compound & space group & case & functional & remark & net spin moment [μ_B/atom] \\
\hline
Cr5Ir & P4/mmm, #123 & - & OFR2 & doubtful & 0.35 \\
CoPd2AuIn2 & P-4m2, #115 & - & LDA & - & 0.20 \\
TaMnPt6 & P4/mmm, #123 & - & TM & - & 0.60 \\
Co5Pd4Ni & P3m1, #156 & uniaxial strain ε = -1% along [1-100] & GGA-PBEsol & doubtful & 1.08 \\
Pb2Cr3As2O2 & I-4m2, #119 & -3% equibiaxial strain in (001), other strain components zero & LDA & - & 0.36 \\
Tm2O2S & P-3m1 & - & SCAN+rVV10 & - & 0.80 \\
CsOsF6 & R-3m & -0.5% uniaxial strain along [1-100] & AM05 & - & 0.38 \\
TcCl6 & P-31m, #162 & - & r²SCAN+rVV10+SOC & - & 0.14 \\